{"formula": "gaseous Mo(MeCp)(CO)2(NO)", "case": "name: dicarbonyl(methylcyclopentadienyl)(nitrosyl)molybdenum", "xc": "binary-encounter-Bethe (BEB) theory on Hartree-Fock orbitals with an ωB97M-V threshold", "remark": "not checked against measurements; its ionization threshold is unsure; Hartree-Fock's electronic state may differ from DFT's", "total cross section for ionization by electron impact at 8 eV [Å²]": 0.129, "total cross section for ionization by electron impact at 10 eV [Å²]": 1.08, "total cross section for ionization by electron impact at 12 eV [Å²]": 2.50, "total cross section for ionization by electron impact at 15 eV [Å²]": 4.50, "total cross section for ionization by electron impact at 20 eV [Å²]": 8.83, "total cross section for ionization by electron impact at 30 eV [Å²]": 16.6}
{"formula": "pseudomorphic Ni on W(110)", "xc": "RPBE", "remark": "the same calculation in r2SCAN+rVV10 missed its lab check on wetting", "ΔE per atom for adding monolayer 1 from unstrained bulk metal (< 0 for wetting) [eV]": -0.47, "ΔE per atom for adding monolayer 2 from unstrained bulk metal [eV]": 0.41, "ΔE per atom for adding monolayer 3 from unstrained bulk metal [eV]": 0.27, "γ(1 ML/substrate) − γ(bare substrate), with μ_metal = E_bulk [J/m2]": -1.05, "per-atom atomization energy of the first adsorbed monolayer, to free atoms and the bare substrate [eV]": 4.61, "first-monolayer subsurface energy relative to the surface overlayer, per atom (negative if burial is favoured) [eV]": 0.98}
{"formula": "single gas-phase pair of neutral Pd and Lu atoms", "case": "lowest electronic state found, unrestricted calculation", "xc": "scalar-relativistic r²SCAN", "number of unpaired electrons (n_α − n_β) at r = 0.8 Å": 3, "number of unpaired electrons (n_α − n_β) at r = 0.9 Å": 3, "number of unpaired electrons (n_α − n_β) at r = 1 Å": 1, "number of unpaired electrons (n_α − n_β) at r = 1.1 Å": 1, "number of unpaired electrons (n_α − n_β) at r = 1.2 Å": 1, "number of unpaired electrons (n_α − n_β) at r = 1.3 Å": 1}
{"formula": "amorphous InGaZnO4 (cooled at 270 K/ps)", "case": "O atom (bonded to 3 In and 1 Ga at 1.84 to 2.56 Å), defect-free, quenched sample 1", "xc": "HSE06 on r²SCAN geometries", "remark": "such values missed their lab check; a learned potential made the glass", "C_Q(¹⁷O) [MHz]": 2.87}